Computed values

Q: What does rev-vdW-DF2 give for the reaction 3 Hf(N(CH3)2)4(g) + 5 (CH3)2NNH2(g) → Hf3N4(s) + 17 CH3NCH2(g) + 12 H2(g) + NH3(g) (remark: this method missed its lab check, putting depositions too far uphill)?
A: The electronic reaction energy is 10.03 eV, the reaction free energy with each gas at 1 bar (200 °C) is -8.09 eV, the reaction free energy with each gas at 1 bar (300 °C) is -11.09 eV and the reaction free energy with each gas at 1 bar (400 °C) is -14.12 eV.

Q: What does RPBE on r2SCAN geometries give for Ca migration by the vacancy mechanism in NiSi2 [Fm-3m] (on Si's site, paired with a vacancy of Si) (remark: the same calculation in r2SCAN missed its lab check)?
A: The activation energy of diffusion at a fixed vacancy concentration is 0.66 eV.

Q: What does r2SCAN on HSE06 geometries give for a platinum-for-gallium substitution in wurtzite GaN [No. 186] (+1 charge state, spin-1, near-Cs symmetry) (remark: the ground state is unsure)?
A: The net spin on all the Ga atoms is 0.07 electrons, the net spin on all the N atoms is 1.04 electrons and the net spin on all the Pt atoms is 0.89 electrons.

Q: What does PBEsol with a finer k-mesh on r2SCAN+rVV10 geometries give for a zero-bias junction of FE Hf<sub>0.5</sub>Zr<sub>0.5</sub>O<sub>2</sub>(001) (Pca2_1) with N-terminated TiN(111) on both sides (d = 8 cation planes, ordered cation sublattice, B1-phase TiN strained to be commensurate with the film, one domain, abrupt junctions, P referred to the cubic fluorite parent phase) (remark: the same calculation in r2SCAN+rVV10 missed its lab check; an electrode reconstructed; includes any change in the interface's bonding)?
A: The change in the electron barrier on polarization switching (pointing away from the electrode minus toward it) is -1.45 eV.

Q: What does HISS give for the H-decorated V_O near the interface of amorphous Al<sub>2</sub>O<sub>3</sub> on ZnO(11-20) (within non-crystalline Al<sub>2</sub>O<sub>3</sub>, 0.5 Å from interface no. 1) (remark: one site in one model; the passivant doesn't stay bonded at the defect; its depth differs with its charge; the same calculation in HSE06 missed its lab check)?
A: The transition level above valence band of ZnO (+3/+1) is 3.02 eV.

Q: What does DFT (r2SCAN) give for an extra W atom in amorphous HfAl2O5 (mean over cells' lowest sites) (remark: not checked against measurements; a learned potential made the glass)?
A: The transition level above valence band (+5/+4) is 1.56 eV, the transition level above valence band (+4/+3) is 2.58 eV, the transition level above valence band (+3/+2) is 2.99 eV and the transition level above valence band (+2/0) is 3.19 eV.

Q: What does harmonic transition-state theory on optB88-vdW//rev-vdW-DF2 give for CH<sub>3</sub>CH<sub>2</sub>I* dissociation to C<sub>2</sub>H<sub>5</sub>* + I* on I/Mo(110) with an initial coverage of 5.3 I atoms/nm² (A = 1.12 nm²) (remark: the same calculation in rev-vdW-DF2 missed its lab check on clean surfaces' barriers; any barrier to entering the layer is left out)?
A: The log10 of the reaction probability per collision from the gas (300 °C, if the layer doesn't block it) is -2.1.

Q: What does ωB97M-V//ωB97X-D3(BJ) give for the pre-reactive complex for the silylation reaction AlCl₃ + Si₂Cl₆ → Al(SiCl₃)Cl₂ + SiCl₄ in the gas phase (total electron spin 0) (remark: not checked against measurements)?
A: The enthalpy at 298 K relative to the separated reactants is -34.0 kJ/mol.